Q: What does r²SCAN give for an O atom (bonded to 4 In; 3.76 Å from the defect) at an O vacancy with two H 2.1 and 4.1 Å away (charge +2; as one H on metal and a hydroxyl; the missing O was bonded to 1 In and 2 Ga; the metals nearest to the vacant site are Ga at 2.4 Å, In at 2.5 Å, Ga at 2.6 Å, In at 3.2 Å and In at 3.3 Å) in non-crystalline In–Ga–Zn oxide with [In]:[Ga]:[Zn] = 3:2:1 (remark: not checked against measurements; a learned potential made the glass; without the cell's charged background, about 0.2 eV higher per unit of positive charge; with the core hole its sign may differ)?
A: The O 1s binding energy shift in the initial-state approximation, relative to the O mean in the pristine film is -0.17 eV and the defect-induced initial-state shift in the O 1s binding energy of the same atom is 0.38 eV.

Task: estimate the ωB97X-D3(BJ) result for the metathesis reaction TaCl5 + Ga(CH3)3 → Ta(CH3)Cl4 + Ga(CH3)2Cl in the gas phase.
Answer: new Ta–C bond length in the first product 2.13 Å, MBO(Ta–C) for the new bond in the first product 1.11, Hirshfeld atomic charge of tantalum in product 1 0.63 e, d(Ga–Cl) of the new bond in the second product 2.17 Å, MBO(Ga–Cl) for the new bond in the second product 1.04 and net charge on Ga in the second product from Hirshfeld population analysis 0.53 e

Q: What does HSE06 (relaxed in HSE06) give for interstitial oxygen in amorphous InGaZnO4 (site whose relaxed geometry at charge 0 is a peroxide anion, neighbors Ga at 1.95 and 2.16 Å for one O, Zn at 1.99 Å and Ga at 2.03 Å for its partner, EF at the bottom of the conduction band, ½O2 as reference) (remark: a learned potential made the glass; not checked against measurements, and a related check on crystals missed; one site in one model; includes a lasting rearrangement of the glass)?
A: The formation energy in charge state -2 is -0.83 eV.

Q: What does r²SCAN+rVV10 give for the etch step CHF3(g) → CF2 (near the surface, with no covalent bond to it) + F (on 1 Ti) + H (on 1 O), with the surface's Ti-O parted (CHF3 breaking its C-F bond) on clean anatase TiO2(001) (surface unit cell of 1.28 nm²) (remark: other bonds change too; the saddle covers only a later part of the step; the surface is metastable, as it has a lower form)?
A: The zero-point correction to the activation barrier from the adsorbed state is -0.19 eV and the difference in zero-point vibrational energy between the transition state and the separated reactants is -0.15 eV.

Q: What does harmonic transition-state theory on r²SCAN+rVV10//rev-vdW-DF2 give for the dissociation of adsorbed SiH2I2 into adsorbed SiH2I and I on O-covered, Si-terminated tetragonal WSi2(112) (12.9 O nm⁻²) (1.24 nm² surface supercell) (remark: the same calculation in rev-vdW-DF2 missed its lab check on clean surfaces' barriers; the surface itself rearranges; may include a further rebuilding of the surface; only an estimate, as no saddle converged)?
A: The log10 of the reverse rate constant in s⁻¹ at 300 °C, per site at unit coverages is -1.5 and the log10 of the reactive sticking coefficient at 300 °C, neglecting site blocking by the layer is -11.4.

Task: estimate the rev-vdW-DF2//r²SCAN+rVV10 result for the reaction O-VCl3* + NH3 → O-VCl2(NH2)* + HCl (co-reactant's ligand exchange; following O-H* + VCl4 → O-VCl3* + HCl; the grafted V is bonded to one O and one OH of the surface) on hydroxylated α-cristobalite SiO2(101) with 4.9 single silanols per nm² (surface cell area 1.63 nm²) (remark: r2SCAN+rVV10 missed its lab check on barriers; a lower path may exist).
Answer: activation energy from the adsorbed state 1.66 eV, ETS − E(separated reactants) 0.40 eV, Eb,rev referenced to the adsorbed products 0.12 eV and ΔE‡_overall, largest rise from any state to a subsequent one, desorption step included 1.78 eV

Task: estimate the PBEsol ΔSCF on r²SCAN+rVV10 geometries result for a surface Hf atom (bonded to 5 O, and to F of the adsorbate; 0.9 Å below the adsorbate-free surface's top heavy atom) beside intact adsorbed SF6 on pristine (001) facet of m-HfO2 (adsorbed at an areal density of 0.95/nm²) (remark: its lab check passed, but had no case like this; the surface is metastable, as it has a lower form; less sure for a transition metal in a compound).
Answer: Hf 4f7/2 core-level shift with respect to the substrate line 0.12 eV

Q: What does rev-vdW-DF2 give for an adsorbed H atom on the mixed Al–Ir termination of IrAl(110) in the presence of preadsorbed I (4.9 atoms nm⁻²) (1.02 nm² surface supercell)?
A: The Bader charge on the adsorbate (net) is -0.13 e, the change in surface work function after adsorption is 0.16 eV and the upper end of the adsorbate's harmonic vibrational spectrum is 2014 cm^-1.

Task: estimate the RPBE//rev-vdW-DF2 result for the dissociation of adsorbed HCOOH into adsorbed CHOH and O on CH2CHCH2-precovered Ir(111) (2.9 CH2CHCH2 per nm²) (1.03 nm² surface supercell) (remark: not checked against measurements).
Answer: reaction energy for separately adsorbed reactants and products 0.65 eV

Q: What does RPBE//rev-vdW-DF2 give for the reaction CH3CH2OH* → CH3CHOH* + H* on Mo(110) precovered with 3.6 PF3 per nm² (1.12 nm² cell) (remark: any barrier to entering the layer is left out)?
A: The transition-state energy relative to the gas-phase reactant is 0.58 eV.

Task: estimate the r²SCAN on an unrelaxed geometry taken from a crystal result for gaseous Mn(hmds)2(thf)2 (from the crystal, s.g. P21/c, 4 f.u./primitive cell).
Answer: S = 3/2 state energy relative to S = 5/2 178 kJ mol⁻¹ and S = 1/2 state energy relative to S = 5/2 237 kJ mol⁻¹

Task: estimate the rev-vdW-DF2 result for the formation of Al(CH3)2* and Cl* from Al(CH3)2Cl* on the Al/Ni-terminated NiAl(110) slab with CH3 preadsorbed at a surface density of 7.5 nm⁻² (0.94 nm² surface supercell) (remark: this method missed its lab check on clean surfaces' barriers; the layer has a lower arrangement that the search missed; the barrier may be far too high, as the path may not begin at the reactant's lowest pose; the layer rearranges into a higher form than its reference, and a lower one may exist; it binds differently on the clean surface).
Answer: TS energy shift, covered minus clean surface, gas-referenced 1.19 eV

Q: What does r²SCAN+rVV10 give for the polar Pca2₁ phase of Hf0.5Zr0.5O2 with 12.5 cat.% Ti ((111) thin film, in-plane biaxial strain +2%, one Hf14Zr14Ti4O64 quasirandom supercell, homogeneous ferroelectric switching with the path passing through the tetragonal polymorph) (remark: this method missed its lab check; real films switch at far lower fields)?
A: The Ec (intrinsic, max. path slope, forward) is 8.2 MV/cm and the ideal coercive field from the steepest point of the switching energy profile, backward is 8.0 MV/cm.

Task: estimate the r²SCAN+rVV10 result for the removal of one surface atom as NH3(g) on amorphous Si2N2O with 1.7 NH2, 3.4 OH and 3.4 NH per nm², after adsorbing 6.8 HCl per nm² (1.18 nm² cell) (remark: not checked against measurements; a rebuilt layer, which a real surface needn't reach; an upper bound; one patch of a glass that a learned potential made; the starting surface has a lower form).
Answer: ΔE_removal at the most favorable site found, with any ligands drawn from the surface 1.65 eV

Task: estimate the r²SCAN with a full core hole result for an O atom (neighbours Ga at 1.85 Å (which has 5 O), Ga at 2.08 Å (5 O), In at 2.22 Å (6 O)) in non-crystalline In–Ga–Zn oxide with [In]:[Ga]:[Zn] = 2:3:1 (undefected host, quenched structure no. 6, broadening width 1 eV, energies corrected to reproduce the experimental peak in ZnO) (remark: such values missed their lab check; a learned potential made the glass).
Answer: oxygen K-edge photoabsorption onset (defined by σ reaching 0.25 Mb) 531.51 eV, center of mass of the O K-edge XAS spectrum between 528 and 548 eV 538.45 eV, O K-edge XANES peak energy (peak 1 of 3) 533.0 eV, photon energy of O K-edge absorption peak 2 of 3 534.8 eV and O K-edge photoabsorption peak location (no. 3 of 3) 538.8 eV

Task: estimate the r²SCAN+rVV10 result for the etch step (*Ge)2(*GeH)Ge(OH) + HF(g) + H2O(g) → (*Ge)(*GeH)GeF(OH) + *GeH + H2O(g) (HF breaking the Ge-Ge back bond, with H2O as the proton's relay) on Ge(100)-(2×1), with one OH and one H on each dimer, and every OH on the same side of the row (at the Ge that starts bonded to O at 1.80, Ge at 2.44, Ge at 2.45 and Ge at 2.52 Å, whose 2.44 Å bond breaks, 1.28 nm² cell).
Answer: ZPE correction to the activation energy from the adsorbed state -0.13 eV, transition-state ZPVE relative to that of the separated reactants 0.06 eV, zero-point vibrational energy (ZPVE) correction to the coadsorption energy of the two unreacted molecules 0.19 eV and zero-point vibrational energy (ZPVE) correction to the reaction energy, with reactants and products at infinite separation 0.02 eV